formula  space group  case  functional  calculated electronic band gap [eV]
HfTiZr2O8  P-42m  -  GW (G₀W₀@PBE)  5.20
Pb3S2Se  No. 12  under +4.5% shear between [001] and [010]  HSE03  0.53